DFT results

| crystal | symmetry | case | theory | remark | result |
|---|---|---|---|---|---|
| amorphous InGaZnO4 | - | Zn atom (bonded to 4 O; 3.74 Å from the defect) at an O vacancy holding one H (charge +1; as H on metal; the missing O was bonded to 1 Ga and 2 Zn; nearest metals Zn at 1.9 Å, Zn at 2.1 Å, Ga at 2.1 Å, Zn at 2.8 Å and In at 3.3 Å) | DFT (r2SCAN) | not checked against measurements; a learned potential made the glass; includes a lasting rearrangement of the glass; without the cell's charged background, about 0.2 eV higher per unit of positive charge; with the core hole its sign may differ | Zn 1s binding energy shift in the initial-state approximation, relative to the Zn mean in the pristine film -0.09 eV; Zn 1s BE shift (initial state only, same atom, defective minus pristine) 0.29 eV |
| gas-phase silylation TiCpCl3 + SiH4 → Ti(SiH3)CpCl2 + HCl | - | - | ωB97X-D3(BJ) | - | length of the newly formed Ti–Si bond in the first product 2.51 Å; BO_Mayer(Ti–Si) of the new bond in product 1 0.91; Hirshfeld atomic charge of titanium in product 1 0.27 e; new H–Cl bond length in the second product 1.28 Å; Mayer bond order of the second product's new hydrogen–chlorine bond 0.99 |
| gaseous Zn(iPr) | - | name: isopropylzinc | ωB97M-V without VV10//ωB97X-D3(BJ) | not checked against measurements | isotropic static electronic polarizability 12.6 Å3 |
| gaseous Ru(NMe2) | - | name: (dimethylamido)ruthenium | B2GP-PLYP-D3(BJ)//ωB97X-D3(BJ) | not checked against measurements; not a one-electron transition, so may not be a spectrum's first strong band | VIE 6.80 eV |
| an adlayer of atomic H on Si-terminated hexagonal MoSi2(10-11) | - | 1.07 nm² cell | RPBE//rev-vdW-DF2 | not checked against measurements; the surface itself rearranges | mean formation energy per adsorbate at 23.4 per nm², against H$_2$(g) 0.07 eV |
| TiAl3 | I4/mmm | interstitial C, under 1 bar each of CH4 and H2, if no compound forms | DFT (r2SCAN) | not checked against measurements | log₁₀ solubility of C (C/host atomic ratio) at 100 °C -12.8; log₁₀ solubility of C (C/host atomic ratio) at 400 °C -4.9 |
| interstitial H in a non-crystalline In-Ga-Zn mixed oxide (In:Ga:Zn = 3:1:1 by moles of metal) | - | 168-atom sample no. 2 | r²SCAN + transition-state theory | a learned potential made the glass; the activation energy is too high, to judge by measurements | log10 diffusion coefficient (cm²/s) of the defect with charge +1 at T = 100 °C -18.1; log10 diffusion coefficient (cm²/s) of the defect with charge +1 at T = 200 °C -14.6; log10 diffusion coefficient (cm²/s) of the defect with charge +1 at T = 300 °C -12.3; log10 diffusion coefficient (cm²/s) of the defect with charge +1 at T = 400 °C -10.8 |
| gas-phase reaction SiH2Br2 + NH3 → SiHBr2(NH2) + H2 | - | - | transition-state theory on r²SCAN-D4//PBE0-D3(BJ) | not checked against measurements; the barrier from the reactants' complex may be much higher | common logarithm of the pseudo-unimolecular rate constant in s⁻¹ at 200 °C with the co-reactant at 100 Pa -11.5; common logarithm of the pseudo-unimolecular rate constant in s⁻¹ at 300 °C with the co-reactant at 100 Pa -9.0; common logarithm of the pseudo-unimolecular rate constant in s⁻¹ at 400 °C with the co-reactant at 100 Pa -7.2 |
| beta-Ga2O3 | C2/m | As on O's site, charge 0, spin 1/2, on the O site with 3 Ga at a mean 1.91 Å, about Cs symmetry, nucleus: O with 4 Ga at 1.84 to 2.19 Å, 2.94 Å from the atom with the most spin | r²SCAN on HSE06 geometries | this charge is never the stable one; in a test radical the isotropic part was over 25% off the all-electron value | isotropic ¹⁷O HFCC -22.1 MHz; oxygen-17 anisotropic hyperfine constant b, defined by A∥ = a + 2b -4.85 MHz |
| polar Pca2₁ phase of HfO$_2$ with 6.25 cat.% Al and compensating vacancies on 1.56% of O sites | - | (001) film at -1% biaxial strain, one quasi-random Hf30Al2O63 cell, uniform polarization reversal with oxygen crossing the cation planes, through Pbcm | r²SCAN+rVV10 | this method missed its lab check; real films switch at far lower fields | E$_c$,int from the path's maximum slope, forward direction 18.9 MV/cm; backward intrinsic coercive field (maximum-slope estimate from the switching path) 15.1 MV/cm |
| elementary step H$_2$* → 2H* on Mo(110) in the presence of 4.5 N(CH$_3$)$_2$* per nm² | - | 1.12 nm² cell | harmonic transition-state theory on r²SCAN+rVV10//rev-vdW-DF2 | the same calculation in rev-vdW-DF2 missed its lab check on clean surfaces' barriers; the layer rearranges into a higher form than its reference, and a lower one may exist; no saddle, as the path falls straight to the products | log10 k$_b$ (s⁻¹ per site, unit coverages) at 300 °C 1.1; decadic logarithm of the reactive sticking coefficient at 300 °C in the absence of blocking by the layer -0.2 |
| anatase titanium dioxide | I4$_1$/amd | complex formed by a nitrogen-for-oxygen substitution and hydrogen in an interstitial position, charge +1, spin 1/2, about Cs symmetry, nucleus: O with 3 Ti at 1.92 to 1.99 Å, 2.61 Å from the atom with the most spin, mean of 2 alike | PBEsol on HSE06 geometries | this charge is never the stable one | isotropic ¹⁷O HFCC -0.87 MHz; oxygen-17 anisotropic hyperfine constant b, defined by A∥ = a + 2b -2.34 MHz; electric quadrupole interaction constant eQV_zz/h of O-17 -0.90 MHz; ∫(ρ↑ − ρ↓) dV over the atom's Voronoi cell 0.013 electrons |